| Formula | Space group | System | Functional | Remark | EA [eV] |
|---|---|---|---|---|---|
| HfSnPtSe₆ | No. 8 | ultrathin sheet, 1 layer | DFT-LDA | - | 5.05 |
| Ga₂Te₅ | No. 12 | ultrathin sheet, 2 layers | rVV10 | - | 4.40 |
| In₂Al₃P₄Sb(112̄0) | No. 160 | 8.2 Å film | HSE06 hybrid DFT | - | 3.88 |
| FrK₂As(110) | No. 225 | 11.7 Å film | mBEEF | - | 2.10 |
| ordered TlBr₀.₈I₀.₂(100) | No. 12 | 13.5 Å film | r2SCAN-L | - | 2.76 |
| tetragonal double perovskite Ba₂HoTaO₆(100) | - | 5.9 Å film | HSE06 hybrid DFT | - | 1.13 |
| Sn2PtS6 | C2/m | sheet, 1 layer | optB88-vdW | - | 4.93 |
| Pb₂SnSeTe₂(112̄0) | No. 156 | 11.1 Å film | optB86b-vdW | - | 4.12 |
| AgZnPS₄(100) | No. 82 | 5.7 Å film | HSE06 hybrid DFT | - | 3.18 |
| As₂O₃ | - | V_O⁰ defect (site 1 of 3) in a sheet, 20-atom cell | r2SCAN+rVV10 | - | 2.39 |
| chalcopyrite BeGeN₂(110) | - | 8.9 Å film | r2SCAN meta-GGA | - | 3.72 |
| Rb2MgCl2I2 | I4/mmm | (100) surface, 10.2 Å film | HISS+SOC | - | 1.71 |
| BeZn₄S₃Te₂(112̄0) | No. 160 | 3.9 Å film | DFT-LDA | - | 3.36 |
| Cs2CuAuCl6 | I4/mmm | (100) surface, 14.2 Å film | optB88-vdW | - | 5.14 |
| AsO₂ | - | Br_O defect (site 1 of 3) in a sheet, 1 in 16 | HSE06 hybrid DFT | doubtful | 5.52 |
| LaO2 | Immm | (100) surface, 11.1 Å film | r2SCAN+rVV10 | - | 2.06 |
| BaAlSiF(100) | No. 129 | 4.2 Å film | r2SCAN+D4+SOC | - | 2.97 |
| CsBF₄(010) | No. 62 | 8.7 Å film | vdW-DF3-opt1 | - | 1.58 |
| CsKCd₂P₂(112̄0) | No. 164 | 8.8 Å film | DFT-LDA | - | 2.80 |
| LaAgPb(112̄0) | No. 186 | 4.9 Å film | DFT-LDA | - | 4.09 |
| CsGaBiH(112̄0) | No. 156 | 11.3 Å film | HSE06 hybrid DFT | - | 2.24 |
| Pb₃S₂Se(100) | No. 71 | 8.4 Å film | SG4 | - | 3.20 |
| Pb3SnSSe3 | Cm | (010) surface, 4.2 Å film | r2SCAN meta-GGA | - | 3.15 |
| MgMnBi₂S₄Br₂(010) | No. 12 | 7.8 Å film | HISS | not the ground state | 3.64 |